corundum-type Ta2Mg4O9 was studied in r2SCAN0, where its calculated bandgap equals 7.02 eV.

Within GFN1-xTB (tight binding), Pt2NbS4Se2 (space group C2/m) (under 1.5 GPa pressure) is found to have a calculated bandgap of 0.00 eV.

NaLaBaS3 (space group Cmcm) was studied in DFT (PBEsol), where its calculated bandgap equals 1.92 eV.

MoW2 (space group Cmcm) ((001)-plane biaxial strain: +1.6%) was studied in HSE06 hybrid DFT, where its calculated bandgap equals 0.00 eV.

MgHg2STe2 (space group I-4m2) (under biaxial strain of +1% in the (110) plane, other dimensions fixed) was studied in B3PW91, where its calculated bandgap equals 1.21 eV.

HfSc2MgO6 (space group P-6m2) was studied in vdW-DF-cx, where its calculated bandgap equals 0.53 eV.

Within r2SCAN meta-GGA, W8NbTa2 (space group C2/m) (under 3 GPa pressure) is found to have a calculated bandgap of 0.00 eV.

Within DFT-LDA, AgBC4N4 (space group P-43m) (+0.8% uniaxial deformation along [001]) is found to have a calculated bandgap of 4.36 eV.